Simulation summary

formula  space group  system  method  result
monoclinic As2 Ga7 P3 Sb2  Cm  Ge replacing P (GeP) (site 1 of 3), 1 of 9 replaced  r2SCAN meta-GGA  lattice constant a 6.975 angstrom; length of lattice vector b 4.026 angstrom; lattice parameter c 23.43 angstrom; average distance from the dopant site to its 4 nearest neighbors 2.434 angstrom; ΔV_atom/V_atom 0.247 %
Ac1 Br1 F1 I1  -  O replacing F (OF) in a sheet, 1 of 9 replaced  r2SCAN meta-GGA  lattice constant a 4.380 angstrom; thickness between the outermost atoms 4.439 angstrom; average distance from the dopant site to its 3 nearest neighbors 2.372 angstrom; areal strain based on area per atom -1.646 %
trigonal F6 Ga1 Nb1  P312  Mo replacing Nb (MoNb), 1 of 6 replaced  DFT (PBEsol)  lattice constant a 5.607 angstrom; lattice parameter c 5.439 angstrom; average distance from the dopant site to its 6 nearest neighbors 1.890 angstrom; ΔV_atom/V_atom -0.590 %
monoclinic Al1 As8 B1 Ga6  Pm  -  r2SCAN meta-GGA  lattice constant a 6.828 angstrom; length of lattice vector b 3.935 angstrom; lattice parameter c 13.04 angstrom